With r2SCAN ΔSCF on r2SCAN+rVV10 geometries, we obtain for a surface Ru atom (bonded to 9 Ru, and to F of the adsorbate; 1.2 Å below the adsorbate-free surface's top heavy atom; one of 4 alike) beside the adsorbed product of the step WF6 → WF5* + F* on Ru(0001)-(2×2) with 0.25 ML of O in hcp sites (coverage 0.99 per nm²) (remark: its lab check passed, but had no case like this; the product may have lower forms) a Ru 3d5/2 binding energy (referenced to the Fermi level, calibrated to one measured line) of 279.72 eV, a Ru 3d5/2 CLS relative to the substrate component of -0.27 eV, a Ru 3d5/2 core-level shift excluding final-state screening, relative to the same line of the substrate of -0.19 eV and a final-state term of ΔE$_{B}$(Ru 3d5/2) relative to the substrate peak of -0.08 eV.